Calculated properties

formula  space group  functional  result
Mg2AgIn3  Pmm2  r2SCAN meta-GGA  per-atom electron population of the occupied Ag(4d) states 9.8; E_F-referenced center of mass of the occupied Ag 4d partial DOS -5.30 eV; per-atom electron population of the occupied In(5s) states 1.3; E_F-referenced center of mass of the occupied In 5s partial DOS -5.39 eV; per-atom electron population of the occupied In(5p) states 2.5; E_F-referenced center of mass of the occupied In 5p partial DOS -3.04 eV
C9H16N2O4S  P21  HSE06 hybrid DFT  calculated E_g (direct) 6.33 eV; calculated band gap in the presence of spin-orbit coupling 6.27 eV